DFT results

crystal; symmetry; case; method; remark; substitution energy [eV]
LiOs2AgO6; R32; B atom occupying an O lattice site (B_O) (next to 1 Li and 2 Os), 1 in 24; DFT (PBE); doubtful: it includes the strain energy of another functional's geometry; 3.39